First-principles data

InTaO₄ (space group C2/m, no. 12), uniaxially strained by +1.5% along [010], zero transverse strain; RS-DDH; theoretical VBM–CBM gap: 5.86 eV
Ca2La4CoNi3 (space group Cm), -1% biaxial strain in the (001) plane; DFT (PBEsol) (remark: without LO-TO splitting); maximum zone-center phonon frequency (no LO-TO splitting): 175 cm^-1
monoclinic HfO2 (space group P21/c); DFT (PBEsol); lowest q = 0 optical phonon frequency ν_opt (minus sign if imaginary): 116.0 cm^-1; mean κ_lat (T = 300 K): 12.31 W m-1 K-1; isotopically pure lattice thermal conductivity κ_pure at 300 K, averaged over x, y and z: 12.36 W m-1 K-1 [experiment: thermal conductivity = 1.14 W/(m K) (monoclinic)]
α-CF₄; DD-r²SCANH; theoretical VBM–CBM gap: 17.27 eV